{"compound": "LaFe₂Si", "system": "(11-20) slab, thickness: approx. 8 Å, indexing: ordered cell", "method": "MS1", "net spin moment [μB/atom]": 0.81}
{"compound": "Co₂Pt₂NiAl", "system": "(010) slab, thickness: approx. 7 Å, indexing: ordered cell", "method": "PBEsol", "net spin moment [μB/atom]": 0.67}
{"compound": "(110) elpasolite K₂NaCrF₆ surface", "system": "slab thickness = 8.8 Å", "method": "r²SCAN", "net spin moment [μB/atom]": 0.30}
{"compound": "(100) GdAu₂Si₂ surface", "space_group": "I4/mmm, tetragonal", "system": "slab thickness = 4.2 Å", "method": "PBEsol", "net spin moment [μB/atom]": 1.42}
{"compound": "CdCoOS", "space_group": "P4/nmm, tetragonal", "method": "r²SCAN", "net spin moment [μB/atom]": 0.65}
{"compound": "CoNi₃Cu₂", "system": "(0001) slab, approximately 12 Å thick, with Pt on the outermost Ni sites", "method": "MS1", "net spin moment [μB/atom]": 0.48}
{"compound": "CrGeO4", "space_group": "I41md", "system": "(110) surface, 8.8 Å film", "method": "PBEsol", "net spin moment [μB/atom]": 0.33}
{"compound": "ZrVTe₄", "space_group": "P2/m, monoclinic", "system": "2D form, 1 monolayer", "method": "r²SCAN+rVV10", "net spin moment [μB/atom]": 0.26}
{"compound": "Fe6Co", "space_group": "R-3m", "system": "(0001) surface, 5.7 Å film", "method": "BEEF-vdW", "net spin moment [μB/atom]": 2.50}
{"compound": "(110) eta-Mn₃N₂ surface", "system": "slab thickness = 7.9 Å", "method": "r²SCAN", "remark": "not the ground state", "net spin moment [μB/atom]": 2.26}
{"compound": "CoPd7Pt", "space_group": "Imm2", "method": "PBEsol", "net spin moment [μB/atom]": 0.52}
{"compound": "Sc2Mn2Ga2C", "space_group": "C2/m", "system": "(010) surface, 4.9 Å film", "method": "r²SCAN", "net spin moment [μB/atom]": 1.05}
{"compound": "K₂RuCl₄Br₂", "space_group": "I4/mmm, tetragonal", "method": "TM", "net spin moment [μB/atom]": 0.22}
{"compound": "(101) CoIn₂ surface", "space_group": "I4/mcm, tetragonal", "system": "slab thickness = 6.3 Å", "method": "HSE06", "remark": "doubtful: the cells may differ in a second way, such as a distortion that only some of them made, so their differences needn't come from the stated change", "net spin moment [μB/atom]": 0.55}
{"compound": "(0001) MnFe₂Ni₂ surface", "space_group": "R-3m, rhombohedral", "system": "slab thickness = 4.0 Å", "method": "PBEsol+SOC", "net spin moment [μB/atom]": 2.34}
{"compound": "(11-20) BaIrSbO₆ surface", "space_group": "P312, trigonal", "system": "slab thickness = 10.6 Å", "method": "HSE06", "net spin moment [μB/atom]": 0.11}